DFT results

amorphous Sn51Ge29W20 oxide by r2SCAN+rVV10 (remark: a learned potential made the glass; this method failed its lab check; its conductivities tend to be low) -> harmonic (Allen-Feldman) thermal conductivity at 100 K 0.337 W m-1 K-1, harmonic (Allen-Feldman) thermal conductivity at 150 K 0.438 W m-1 K-1, harmonic (Allen-Feldman) thermal conductivity at 200 K 0.506 W m-1 K-1, harmonic (Allen-Feldman) thermal conductivity at 250 K 0.554 W m-1 K-1, harmonic (Allen-Feldman) thermal conductivity at 400 K 0.635 W m-1 K-1, harmonic (Allen-Feldman) thermal conductivity at 500 K 0.662 W m-1 K-1
Al₂O₃-TiO₂-La₂O₃ glass (molar ratio 69.3:24.6:6.1) by r2SCAN+rVV10 (remark: a learned potential made the glass; this method failed its lab check; its conductivities tend to be low) -> harmonic (Allen-Feldman) thermal conductivity at 600 K 1.62 W m-1 K-1
Si₀.₁₆C₀.₄₈N₀.₂₂H₀.₁₄ glass (2.307 g/cc) by r2SCAN+rVV10 (remark: a learned potential made the glass; this method failed its lab check; its conductivities tend to be low) -> harmonic (Allen-Feldman) thermal conductivity at 600 K 1.54 W m-1 K-1
Te₅₉Sb₄₁ glass by r2SCAN+rVV10 (remark: a learned potential made the glass; this method failed its lab check; its conductivities tend to be low) -> harmonic (Allen-Feldman) thermal conductivity at 600 K 0.162 W m-1 K-1
Ta₂O₅-SiO₂ glass (molar ratio 63.9:36.1) by r2SCAN+rVV10 (remark: a learned potential made the glass; this method failed its lab check; its conductivities tend to be low) -> harmonic (Allen-Feldman) thermal conductivity at 600 K 0.768 W m-1 K-1
Se₃₃As₂₃Ga₂₃Ge₂₁ glass by r2SCAN+rVV10 (remark: a learned potential made the glass; this method failed its lab check; its conductivities tend to be low) -> harmonic (Allen-Feldman) thermal conductivity at 600 K 0.235 W m-1 K-1
Te₃₅Ge₃₄Sb₃₁ glass by r2SCAN+rVV10 (remark: a learned potential made the glass; this method failed its lab check; its conductivities tend to be low) -> harmonic (Allen-Feldman) thermal conductivity at 100 K 0.148 W m-1 K-1, harmonic (Allen-Feldman) thermal conductivity at 150 K 0.154 W m-1 K-1, harmonic (Allen-Feldman) thermal conductivity at 200 K 0.157 W m-1 K-1, harmonic (Allen-Feldman) thermal conductivity at 250 K 0.158 W m-1 K-1, harmonic (Allen-Feldman) thermal conductivity at 400 K 0.159 W m-1 K-1, harmonic (Allen-Feldman) thermal conductivity at 500 K 0.160 W m-1 K-1
As₃₆Se₃₆Ga₂₈ glass by r2SCAN+rVV10 (remark: a learned potential made the glass; this method failed its lab check; its conductivities tend to be low) -> harmonic (Allen-Feldman) thermal conductivity at 600 K 0.221 W m-1 K-1
Se₄₀Sb₃₅Ge₂₅ glass by r2SCAN+rVV10 (remark: a learned potential made the glass; this method failed its lab check; its conductivities tend to be low) -> harmonic (Allen-Feldman) thermal conductivity at 600 K 0.165 W m-1 K-1
In₂O₃/Ga₂O₃-doped SnO₂ glass (17.8 mol% In₂O₃ and 4.9 mol% Ga₂O₃) by r2SCAN+rVV10 (remark: a learned potential made the glass; this method failed its lab check; its conductivities tend to be low) -> harmonic (Allen-Feldman) thermal conductivity at 100 K 0.444 W m-1 K-1, harmonic (Allen-Feldman) thermal conductivity at 150 K 0.592 W m-1 K-1, harmonic (Allen-Feldman) thermal conductivity at 200 K 0.697 W m-1 K-1, harmonic (Allen-Feldman) thermal conductivity at 250 K 0.770 W m-1 K-1, harmonic (Allen-Feldman) thermal conductivity at 400 K 0.885 W m-1 K-1, harmonic (Allen-Feldman) thermal conductivity at 500 K 0.919 W m-1 K-1
Al₂O₃-SiO₂-HfO₂-SrO glass (molar ratio 48.1:19.3:17.8:14.8) by r2SCAN+rVV10 (remark: a learned potential made the glass; this method failed its lab check; its conductivities tend to be low) -> harmonic (Allen-Feldman) thermal conductivity at 100 K 0.416 W m-1 K-1, harmonic (Allen-Feldman) thermal conductivity at 150 K 0.616 W m-1 K-1, harmonic (Allen-Feldman) thermal conductivity at 200 K 0.766 W m-1 K-1, harmonic (Allen-Feldman) thermal conductivity at 250 K 0.876 W m-1 K-1, harmonic (Allen-Feldman) thermal conductivity at 400 K 1.06 W m-1 K-1, harmonic (Allen-Feldman) thermal conductivity at 500 K 1.13 W m-1 K-1
amorphous La60Ga40 oxide by r2SCAN+rVV10 (remark: a learned potential made the glass; this method failed its lab check; its conductivities tend to be low) -> harmonic (Allen-Feldman) thermal conductivity at 600 K 0.774 W m-1 K-1
La₂O₃-TeO₂ glass (molar ratio 18.3:81.7) by r2SCAN+rVV10 (remark: a learned potential made the glass; this method failed its lab check; its conductivities tend to be low) -> harmonic (Allen-Feldman) thermal conductivity at 600 K 0.546 W m-1 K-1
amorphous Si65Al13Y13B9 oxide by r2SCAN+rVV10 (remark: a learned potential made the glass; this method failed its lab check; its conductivities tend to be low) -> harmonic (Allen-Feldman) thermal conductivity at 600 K 0.979 W m-1 K-1
La₂O₃-BaO glass (molar ratio 49.3:50.7) by r2SCAN+rVV10 (remark: a learned potential made the glass; this method failed its lab check; its conductivities tend to be low) -> harmonic (Allen-Feldman) thermal conductivity at 600 K 0.651 W m-1 K-1
amorphous Nb50La27Al23 oxide by r2SCAN+rVV10 (remark: a learned potential made the glass; this method failed its lab check; its conductivities tend to be low) -> harmonic (Allen-Feldman) thermal conductivity at 600 K 0.911 W m-1 K-1
Se glass by r2SCAN+rVV10 (remark: a learned potential made the glass; this method failed its lab check; its conductivities tend to be low) -> harmonic (Allen-Feldman) thermal conductivity at 100 K 0.123 W m-1 K-1, harmonic (Allen-Feldman) thermal conductivity at 150 K 0.128 W m-1 K-1, harmonic (Allen-Feldman) thermal conductivity at 200 K 0.130 W m-1 K-1, harmonic (Allen-Feldman) thermal conductivity at 250 K 0.132 W m-1 K-1, harmonic (Allen-Feldman) thermal conductivity at 400 K 0.133 W m-1 K-1, harmonic (Allen-Feldman) thermal conductivity at 500 K 0.133 W m-1 K-1
Al₀.₇₇La₀.₂₃O₁.₀₂N₀.₃₂ glass by r2SCAN+rVV10 (remark: a learned potential made the glass; this method failed its lab check; its conductivities tend to be low) -> harmonic (Allen-Feldman) thermal conductivity at 600 K 1.20 W m-1 K-1
amorphous Ge49Te33Se18 by r2SCAN+rVV10 (remark: a learned potential made the glass; this method failed its lab check; its conductivities tend to be low) -> harmonic (Allen-Feldman) thermal conductivity at 600 K 0.183 W m-1 K-1
Al₂O₃-GeO₂ glass (molar ratio 33.3:66.7) by r2SCAN+rVV10 (remark: a learned potential made the glass; this method failed its lab check; its conductivities tend to be low) -> harmonic (Allen-Feldman) thermal conductivity at 600 K 1.06 W m-1 K-1
amorphous Al65La25Sr10 oxide by r2SCAN+rVV10 (remark: a learned potential made the glass; this method failed its lab check; its conductivities tend to be low) -> harmonic (Allen-Feldman) thermal conductivity at 100 K 0.396 W m-1 K-1, harmonic (Allen-Feldman) thermal conductivity at 150 K 0.567 W m-1 K-1, harmonic (Allen-Feldman) thermal conductivity at 200 K 0.691 W m-1 K-1, harmonic (Allen-Feldman) thermal conductivity at 250 K 0.781 W m-1 K-1, harmonic (Allen-Feldman) thermal conductivity at 400 K 0.928 W m-1 K-1, harmonic (Allen-Feldman) thermal conductivity at 500 K 0.975 W m-1 K-1
SnO₂-Ga₂O₃-In₂O₃ glass (14.7 mol% Ga₂O₃ and 13.5 mol% In₂O₃, balance SnO₂) by r2SCAN+rVV10 (remark: a learned potential made the glass; this method failed its lab check; its conductivities tend to be low) -> harmonic (Allen-Feldman) thermal conductivity at 600 K 0.894 W m-1 K-1
Al₂O₃/La₂O₃-doped Y₂O₃ glass (16 mol% Al₂O₃ and 5 mol% La₂O₃) by r2SCAN+rVV10 (remark: a learned potential made the glass; this method failed its lab check; its conductivities tend to be low) -> harmonic (Allen-Feldman) thermal conductivity at 600 K 1.00 W m-1 K-1
amorphous Si35Ge34Te31 by r2SCAN+rVV10 (remark: a learned potential made the glass; this method failed its lab check; its conductivities tend to be low) -> harmonic (Allen-Feldman) thermal conductivity at 600 K 0.199 W m-1 K-1
amorphous Al45Si30Y25 oxynitride with 12% N by r2SCAN+rVV10 (remark: a learned potential made the glass; this method failed its lab check; its conductivities tend to be low) -> harmonic (Allen-Feldman) thermal conductivity at 100 K 0.439 W m-1 K-1, harmonic (Allen-Feldman) thermal conductivity at 150 K 0.641 W m-1 K-1, harmonic (Allen-Feldman) thermal conductivity at 200 K 0.789 W m-1 K-1, harmonic (Allen-Feldman) thermal conductivity at 250 K 0.897 W m-1 K-1, harmonic (Allen-Feldman) thermal conductivity at 400 K 1.08 W m-1 K-1, harmonic (Allen-Feldman) thermal conductivity at 500 K 1.14 W m-1 K-1
amorphous Ga9Se82S9 by r2SCAN+rVV10 (remark: a learned potential made the glass; this method failed its lab check; its conductivities tend to be low) -> harmonic (Allen-Feldman) thermal conductivity at 600 K 0.137 W m-1 K-1
C₀.₅₆H₀.₄₄ glass (1.587 g/cc) by r2SCAN+rVV10 (remark: a learned potential made the glass; this method failed its lab check; its conductivities tend to be low) -> harmonic (Allen-Feldman) thermal conductivity at 100 K 0.324 W m-1 K-1, harmonic (Allen-Feldman) thermal conductivity at 150 K 0.469 W m-1 K-1, harmonic (Allen-Feldman) thermal conductivity at 200 K 0.586 W m-1 K-1, harmonic (Allen-Feldman) thermal conductivity at 250 K 0.680 W m-1 K-1, harmonic (Allen-Feldman) thermal conductivity at 400 K 0.877 W m-1 K-1, harmonic (Allen-Feldman) thermal conductivity at 500 K 0.959 W m-1 K-1
HfO₂-SiO₂-Al₂O₃ glass (molar ratio 52.5:38.3:9.3) by r2SCAN+rVV10 (remark: a learned potential made the glass; this method failed its lab check; its conductivities tend to be low) -> harmonic (Allen-Feldman) thermal conductivity at 600 K 0.846 W m-1 K-1
TiO₂-La₂O₃ glass (molar ratio 95.8:4.2) by r2SCAN+rVV10 (remark: a learned potential made the glass; this method failed its lab check; its conductivities tend to be low) -> harmonic (Allen-Feldman) thermal conductivity at 100 K 0.511 W m-1 K-1, harmonic (Allen-Feldman) thermal conductivity at 150 K 0.751 W m-1 K-1, harmonic (Allen-Feldman) thermal conductivity at 200 K 0.926 W m-1 K-1, harmonic (Allen-Feldman) thermal conductivity at 250 K 1.05 W m-1 K-1, harmonic (Allen-Feldman) thermal conductivity at 400 K 1.25 W m-1 K-1, harmonic (Allen-Feldman) thermal conductivity at 500 K 1.32 W m-1 K-1
TiO₂-TeO₂ glass (43 mol% TeO₂, balance TiO₂) by r2SCAN+rVV10 (remark: a learned potential made the glass; this method failed its lab check; its conductivities tend to be low) -> harmonic (Allen-Feldman) thermal conductivity at 100 K 0.360 W m-1 K-1, harmonic (Allen-Feldman) thermal conductivity at 150 K 0.506 W m-1 K-1, harmonic (Allen-Feldman) thermal conductivity at 200 K 0.613 W m-1 K-1, harmonic (Allen-Feldman) thermal conductivity at 250 K 0.692 W m-1 K-1, harmonic (Allen-Feldman) thermal conductivity at 400 K 0.822 W m-1 K-1, harmonic (Allen-Feldman) thermal conductivity at 500 K 0.864 W m-1 K-1
Zr₀.₄₅Sr₀.₃₃Al₀.₁₇La₀.₀₅O₀.₈₁N₀.₅ glass by r2SCAN+rVV10 (remark: a learned potential made the glass; this method failed its lab check; its conductivities tend to be low) -> harmonic (Allen-Feldman) thermal conductivity at 100 K 0.404 W m-1 K-1, harmonic (Allen-Feldman) thermal conductivity at 150 K 0.532 W m-1 K-1, harmonic (Allen-Feldman) thermal conductivity at 200 K 0.621 W m-1 K-1, harmonic (Allen-Feldman) thermal conductivity at 250 K 0.683 W m-1 K-1, harmonic (Allen-Feldman) thermal conductivity at 400 K 0.782 W m-1 K-1, harmonic (Allen-Feldman) thermal conductivity at 500 K 0.812 W m-1 K-1
SiO₂-GeO₂-SrO glass (molar ratio 70:20:10) by r2SCAN+rVV10 (remark: a learned potential made the glass; this method failed its lab check; its conductivities tend to be low) -> harmonic (Allen-Feldman) thermal conductivity at 600 K 0.877 W m-1 K-1